{"compound": "wurtzite aluminum nitride", "system": "B substitutional on Al adjacent to a Zr substitutional on Al, charge 0, spin 1/2, about C1 symmetry, nucleus: Al with 4 N at 1.89 to 1.91 Å, 5.31 Å from the atom with the most spin", "method": "DFT-HSE06", "remark": "the isotropic part lacks core polarization", "smallest-magnitude principal value of the ²⁷Al hyperfine tensor [MHz]": 12.2, "intermediate-magnitude principal value of the ²⁷Al hyperfine tensor [MHz]": 12.2, "largest-magnitude principal value of the ²⁷Al hyperfine tensor [MHz]": 14.4}
{"compound": "sapphire (aluminum oxide)", "system": "Si substitutional on Al adjacent to a Si substitutional on Al, charge -1, spin 1/2, about C3 symmetry, nucleus: Al with 6 O at 1.84 to 2.01 Å, 4.37 Å from the atom with the most spin, mean of 3 alike", "method": "DFT-HSE06", "remark": "this charge is never the stable one; the isotropic part lacks core polarization", "smallest-magnitude principal value of the ²⁷Al hyperfine tensor [MHz]": 7.30, "intermediate-magnitude principal value of the ²⁷Al hyperfine tensor [MHz]": 7.52, "largest-magnitude principal value of the ²⁷Al hyperfine tensor [MHz]": 9.39}
{"compound": "zircon-type hafnium silicate", "system": "Al substitutional on Si adjacent to a Si antisite on the Hf site, charge -2, spin 1/2, about C1 symmetry, nucleus: Al with 4 O at 1.72 to 1.75 Å, part of the defect, 3.34 Å from the atom with the most spin", "method": "DFT-HSE06", "remark": "the isotropic part lacks core polarization", "smallest-magnitude principal value of the ²⁷Al hyperfine tensor [MHz]": 0.77, "intermediate-magnitude principal value of the ²⁷Al hyperfine tensor [MHz]": 1.06, "largest-magnitude principal value of the ²⁷Al hyperfine tensor [MHz]": 2.89}
{"compound": "diamond (carbon)", "system": "Al substitutional adjacent to an O substitutional, charge 0, spin 1/2, about Cs symmetry, nucleus: Al with 1 O at 1.71 Å and 3 C at 1.77 to 1.80 Å, part of the defect, 2.66 Å from the atom with the most spin", "method": "DFT-HSE06", "remark": "the isotropic part lacks core polarization", "smallest-magnitude principal value of the ²⁷Al hyperfine tensor [MHz]": -0.96, "intermediate-magnitude principal value of the ²⁷Al hyperfine tensor [MHz]": -4.39, "largest-magnitude principal value of the ²⁷Al hyperfine tensor [MHz]": -5.10}